| compound | space group | theory | result |
|---|---|---|---|
| AlNPSb | R3m | PBE | theoretical band gap 0.00 eV |
| Hf2O8SiZr | P2 | PBE | volume 11.2 Å³ per atom |